AgHgSbI<sub>6</sub> (R3); r2SCAN+rVV10; formation enthalpy: -0.32 eV atom⁻¹
BaGaGe (P3m1); PBEsol; formation enthalpy: -0.58 eV atom⁻¹